Simulation summary

## NO3Sr2Ta (Immm), under 4 GPa
r2SCAN results
remark: doubtful
CBM effective mass: 0.27 mₑ

## Pd3CoPtNi5 (Pm), +1.5% biaxial strain in the (001) plane
BEEF-vdW results
theoretical band gap E_g: 0.0 eV

## Ni7Sn (P-6m2), with the lattice vectors of Ni7Ge
r2SCAN results
DOS near E_F (about ±0.2 eV): 1.243 states/eV per atom
spin polarization near E_F: -68.76 %
largest atomic spin magnetic moment: 0.759 μ_B

## BrF2K (R-3m)
MGGAC results
CBM effective mass: 1.06 mₑ

## BaMgGa4 (P6/mmm)
r2SCAN results
atomic volume: 23 Å^3/atom

## C5H8S3 (C2/c)
r2SCAN+D3(BJ) results
remark: doubtful
hole eff. mass (directional harmonic avg.): 2.715 mₑ

## PuSn (Fm-3m)
MACE-MPA-0 (machine-learned potential) results
remark: not the ground state; without LO-TO splitting
ω_max(Γ): 125 1/cm

## L12 Pd3Sn (Pm-3m), -3% biaxial strain in the (111) plane
r2SCAN results
R(589 nm): 67.77 %
index of refraction n for 589 nm light: 3.359
589 nm extinction coefficient: 4.763
index of refraction n for 193 nm light: 1.543
193 nm extinction coefficient: 1.683

## NbIrPb (F-43m)
PBEsol results
remark: doubtful
average high-frequency dielectric constant: 24.23
directionally averaged long-wavelength refractive index: 4.923

## Co2NiSi5Ti (P3m1)
LDA results
DOS near E_F (about ±0.2 eV): 0.388 states/eV per atom

## Na3O4Pu (Fmmm)
r2SCAN results
largest atomic spin magnetic moment: 3.432 μ_B

## AgBiSr2 (Pm-3m)
PET-OMat-S (machine-learned potential) results
shear modulus (VRH average): 13.81 GPa
isotropic Young's modulus in the Voigt–Reuss–Hill (VRH) scheme: 35.70 GPa
maximum phonon frequency at Γ (simulation cell): 118.9 1/cm
total-energy difference E − E(ordered Fm-3m): 73.89 meV/atom
polycrystalline Poisson's ratio ν (Hill average): 0.292
longitudinal sound speed in the polycrystalline material: 2.765 km/s

## AgGaO8Se2 (C2/m), uniaxial strain ∥ [001]: +3.6%
LDA results
CBM effective mass: 0.41 mₑ

## cubic BTO (Pm-3m), +1.5% shear deformation between [001] and [110]
PBEsol0 results
theoretical smallest direct gap: 3.864 eV
measured: unstrained BaTiO3 (Pm-3m): band gap = 3.41 eV (thermal gap from high-temperature equilibrium conductivity (above 600 C), conductivity minimum vs PO2)

## Ir7Sn (Fm-3m)
PET-OMAD-S (machine-learned potential) results
remark: without LO-TO splitting
ω_max(Γ): 221 1/cm

## V2Co3Cu (Amm2)
PBEsol results
theoretical band gap E_g: 0.0 eV